Computed values

NaLi2Nb3N6 (space group C2/m) / HSE06 / calculated E_g: 1.9 eV
AgBiPtS3 (space group P2_12_12_1) / HSE06 / calculated E_g: 1.5 eV
RbWSbO6 (space group Ima2) / HSE06 / calculated E_g: 4.4 eV
KNaCa2Bi2 (space group P4mm) / r2SCAN+rVV10 / calculated E_g: 1.2 eV
NiInZrS3 (space group P2_1/m) / HSE06 / calculated E_g: 0.0 eV
TbRuAsO (space group P4/nmm) / HSE06 (remark: 4f levels left out) / calculated E_g: 0.0 eV
Sc2NpO6 (space group P4_2/mnm) / r²SCAN / calculated E_g: 2.1 eV
ZrSeS2 (space group P2_1/m) / HSE06 / calculated E_g: 1.3 eV
ordered Mg0.25Hg0.75S (space group P-43m) / r2SCAN+rVV10 / calculated E_g: 0.8 eV
CaN2Cl2 (space group C2/m) / HSE06 / calculated E_g: 7.2 eV
Zr3PdN (space group Cmcm) / r²SCAN / calculated E_g: 0.0 eV
C9H18AgClN6S3 (space group R3c) / HSE06 / calculated E_g: 4.5 eV